[r2SCAN] triclinic CuSeO4·H2O in #2, 300 K: heat-capacity-weighted relative anharmonic linewidth (% of phonon frequency) = 3.0
[r2SCAN] rhombohedral KBOC in #160, 600 K: heat-capacity-weighted relative anharmonic linewidth (% of phonon frequency) = 6.3
[r2SCAN] beta-beryllium dihydroxide, 300 K: heat-capacity-weighted relative anharmonic linewidth (% of phonon frequency) = 1.4
[r2SCAN] orthorhombic K2SmMoO8P in #73, 300 K: heat-capacity-weighted relative anharmonic linewidth (% of phonon frequency) = 5.9
[r2SCAN] RbLu(SO4)2 in P2/c, at 600 K: heat-capacity-weighted relative anharmonic linewidth (% of phonon frequency) = 5.1
[r2SCAN] Na2[B(OH)4]Cl in P4/nmm, at 300 K: heat-capacity-weighted relative anharmonic linewidth (% of phonon frequency) = 2.5
[r2SCAN] triclinic URb2Si4O12 in #2, 300 K: heat-capacity-weighted relative anharmonic linewidth (% of phonon frequency) = 4.2
[r2SCAN] Ga2Al2Sb2O9 in Pbam, at 300 K: heat-capacity-weighted relative anharmonic linewidth (% of phonon frequency) = 2.2
[r2SCAN] monoclinic dicopper hydroxide phosphate in #14, 300 K: heat-capacity-weighted relative anharmonic linewidth (% of phonon frequency) = 4.6
[r2SCAN] Na2Zn(SeO4)2·2H2O in P-1, at 300 K: heat-capacity-weighted relative anharmonic linewidth (% of phonon frequency) = 4.4
[r2SCAN+U] trigonal RbCrS2O8 in #147, 300 K: heat-capacity-weighted relative anharmonic linewidth (% of phonon frequency) = 2.6
[r2SCAN+U] gillardite (Cu3NiO6H6Cl2), 300 K: heat-capacity-weighted relative anharmonic linewidth (% of phonon frequency) = 1.6
[r2SCAN] rhombohedral strontium orthoborate in #167, 300 K: heat-capacity-weighted relative anharmonic linewidth (% of phonon frequency) = 3.6
[r2SCAN] monoclinic K3NpO4(OH)2·2H2O in #14, 300 K: heat-capacity-weighted relative anharmonic linewidth (% of phonon frequency) = 4.9
[r2SCAN] suolunite (Ca2Si2O5(OH)2·H2O) in #43, 300 K: heat-capacity-weighted relative anharmonic linewidth (% of phonon frequency) = 3.3
[r2SCAN+rVV10] monoclinic ErO2H2Cl in #11, 300 K: heat-capacity-weighted relative anharmonic linewidth (% of phonon frequency) = 1.8